{"compound": "BeSnSe₂", "space_group": "No. 166", "method": "DFT (PBEsol)", "heat of formation [eV atom⁻¹]": -0.30}
{"compound": "Si₂GeSn", "space_group": "No. 156", "system": "-3% (0001) biaxial strain", "method": "DFT (r2SCAN)", "average volume per atom [Å³/atom]": 23.0}
{"compound": "germanium telluride", "system": "two-dimensional crystal", "method": "DFT (PBE)", "electron affinity [eV]": 3.36}
{"compound": "Ti₂WHf₂C₅", "space_group": "No. 160", "system": "uniaxially strained by +2.25% along [1-100], zero transverse strain", "method": "DFT (PBEsol)", "density of states N(E) averaged over approximately EF ± 0.2 eV [states/eV per atom]": 0.245, "E(ε) − E(0) [meV per atom]": 8.901, "σ_uniaxial (tensile > 0) [GPa]": 11.57}